PBEsol0 gives a neutral cadmium-on-tellurium antisite (CdTe) in rhombohedral PbCdTe2 (space group R-3m, rhombohedral) (28 atoms/cell) a net spin magnetisation per cell of 0.000 μB and a largest on-site spin moment of 0.000 μB.

GGA-PBEsol gives a substitutional nickel impurity at the chromium site (NiCr) in rhombohedral copper chromium disulfide (space group R3m, rhombohedral) (1 out of 7) (remark: doubtful) a net spin magnetisation per cell of 15.01 μB and a largest on-site spin moment of 2.693 μB.

GGA-PBE predicts that a substitutional vanadium impurity at the titanium site in monoclinic zirconium titanate (space group C2/m, monoclinic) (1 out of 6) has a net spin magnetisation per cell of 1 μB and a largest on-site spin moment of 1.036 μB.

GGA-PBEsol gives a neutral vacant sulfur site (VS) (site 2 of 3) in monoclinic MnNiP2S6 (space group C2, monoclinic) (30 atoms/cell) a net spin magnetisation per cell of 9 μB and a largest on-site spin moment of 3.967 μB.

GGA-PBE gives a substitutional sulfur impurity at the fluorine site (SF) in fluorite calcium difluoride (1 out of 16) a net spin magnetisation per cell of 1 μB and a largest on-site spin moment of 0.577 μB.

PBE+D3(BJ) gives a substitutional nitrogen impurity at the selenium site (NSe) (site 1 of 3) in nevskite (bismuth monoselenide) (1 out of 18) (remark: doubtful: the moment doesn't fit the electron count, so bands are partly filled on this k-mesh) a net spin magnetisation per cell of 0.531 μB and a largest on-site spin moment of 0.037 μB.

GGA-PBEsol gives In substituting for Si in beta-Si3N4 (space group P63/m) (1 in 12) (remark: doubtful) a net spin magnetisation per cell of 0.323 μB and a largest on-site spin moment of 0.112 μB.

r2SCAN+rVV10 predicts that a neutral Br vacancy (site 2 of 6) in PbBr2 (space group P3m1) (36-atom cell) has a net spin magnetisation per cell of 1 μB and a largest on-site spin moment of 0.105 μB.